Simulation summary

According to rVV10, a two-dimensional (2D) nanosheet of rhodium(III) bromide (C2/m) (number of layers: 4) has a cleavage energy of 0.33 J/m2.